* Ta₂O₅ glass, reaction Ta-O + NH3 → Ta-NH2 + H-O of one molecule with one Ta-O bond, at one 2.04 Å bond picked for a low transition state, with the attacked Ta bonded to 6 O, and the leaving O to 2 Ta at an angle of 159° to the bond, at the transition state: r2SCAN+rVV10 (remark: a learned potential made the glass; other bonds change too; the attacked bond doesn't fully break; a higher saddle may lie on the way) atoms-in-molecules (AIM) charge on the Ta undergoing attack 2.92 e, leaving O Bader charge -1.22 e, net atomic charge of the molecule's N from Bader analysis -1.44 e, AIM charge on the hydrogen atom being transferred 0.61 e